First-principles data

formula	space group	system	functional	remark	result	expt.
monoclinic Cr1 Li1 O6 Si2(100)	P2_1/c, #14	top layer a half layer of O, then LiCr, O, 2 O, Si, Si, 2 O, O, LiCr, 2 O and O, from the bulk band edges	r2SCAN+U	-	ionisation energy 7.2 eV	-
monoclinic As3 Sb1 Se6(10-1)	P2_1/m, #11	top layer Se, then As, Se and As, from the bulk band edges	r2SCAN+rVV10	-	ionisation energy 5.2 eV	-
chalcopyrite BeGeP2	-	Sb substitutional on Ge (Sb_Ge), growth conditions most conducive to defect formation	r2SCAN with HSE06 band edges	further charges may be stable	defect formation energy at mid-gap 1.24 eV	-
BaTi2O5	Pnma	interstitial Ti	r2SCAN with HSE06 band edges	further charges may be stable	number of unpaired electrons in the +4 charge state 0.00; number of unpaired electrons in the +3 charge state 1	-
Sr2MgSb2	Cmc21	O on Sb's site, site 4a at 0 0.17 0.74	r2SCAN+rVV10 with HSE06 band edges	-	no-phonon line energy for hole trapping by the defect in charge state 0 0.98 eV; dFC (hole capture, initial charge state 0) 0.41 eV; ⟨ħω⟩ (h⁺ capture, initial q = 0) 27 meV; Huang–Rhys factor (lower bound) for hole capture in the 0 charge state 15.2; classical barrier for nonradiative hole capture in charge state 0 0.19 eV; vertical emission energy for radiative hole capture by the 0 state 0.56 eV	-
monoclinic Sb3 Se4(001)	C2/m, #12	top layer Se, then Sb	r2SCAN+rVV10	-	outward shift δz of outer Se atoms with respect to mid-slab 0.01 angstrom	-
c-Si	-	substitutional S impurity (S_Si)	r2SCAN with HSE06 band edges	further charges may be stable	ε(2+/+) − Ev 0.38 eV; Ec − ε(2+/+) 0.76 eV; ε(+/0) − Ev 0.84 eV; Ec − ε(+/0) 0.30 eV	Si (Fd-3m): defect level below the conduction band = 0.32 eV (for S, substitutional double donor, first ionization (0/+)), defect level below the conduction band = 318 meV (for S, substitutional double donor, neutral state D0 (0/+)), defect level below the conduction band = 0.31 eV (for S, donor), defect level below the conduction band = 0.29 eV (for S, donor, substitutional)
monoclinic barium copper cadmium sulfide Ba2Cu2Cd2S5(10-1)	C2/m, #12	top layer Cd, then S, from the bulk band edges	HSE06 hybrid DFT	-	ionisation energy 5.2 eV	-
δ-WO3(100)	-	top layer a half layer of O, then O and W, from the bulk band edges	r2SCAN meta-GGA	-	electron affinity 6.0 eV	WO3 (P21/c): electron affinity = 6.4 eV
orthorhombic BeSiN2	Pna2_1, #33	N antisite on the Si site (N_Si), growth conditions most conducive to defect formation	r2SCAN with HSE06 band edges	-	defect formation energy at mid-gap 8.20 eV	-
hexagonal potassium silver sulfide KAg5S3	P-62c, #190	N substitutional on S (N_S), 6h site at (0.45, 0.22, 0.25)	r2SCAN with HSE06 band edges	-	emission FWHM at room temperature for hole capture in charge state -1 0.34 eV	-
Ba2MnSi2O7	C2/c	(110) surface, ending in O over O and BaSi, from the bulk band edges	r2SCAN+U	-	ionisation energy 5.2 eV	-